When O₆Sc₃Y [P2₁/m] is calculated with DFT-r2SCAN, the heat of formation is -3.82 eV/atom.
When HgO₆Pb₂S [P-1] is calculated with DFT-r2SCAN, the heat of formation is -1.31 eV/atom.
When ottemannite Sn2S3 [Pnma] is calculated with HSE06+D3, the heat of formation is -0.52 eV/atom. Measurements on it find a formation enthalpy of -63 kcal/mol (298 K).
When Ba(ClO₃)₂·H₂O [C2/c] is calculated with r2SCAN+rVV10, the heat of formation is -0.98 eV/atom. Experiment gives Ba(ClO3)2·H2O (C2/c) a formation enthalpy of -1066.5 kJ/mol for Ba(ClO3)2(H2O) (298 K).
When CsCuS₄Y₂ [Cmcm] is calculated with r2SCAN+rVV10, the heat of formation is -1.93 eV/atom.
We ran DFT-r2SCAN on Ni₃SiY₃ [Cmcm] and found that its heat of formation is -0.56 eV/atom.
When Mg8ZnN6 [C222] is calculated with DFT-HSE06, the heat of formation is -0.46 eV/atom.
When O₁₆P₄RuY₃ [P1] is calculated with HSEsol, the heat of formation is -2.80 eV/atom.
When La4ThTi2O12 [C2/m] (no spin) is calculated with DFT-r2SCAN, the heat of formation is -3.72 eV/atom.
When O₃₂PbTi₇Zn₁₆ [C2/m] is calculated with r2SCANh, the heat of formation is -2.24 eV/atom.
When Pb₃Se₄Tl [Cmmm] is calculated with r2SCAN+rVV10, the heat of formation is -0.57 eV/atom.
We ran r2SCAN+U on MgO₃₂Sr₃V₁₂ [C2/m] and found that its heat of formation is -2.59 eV/atom.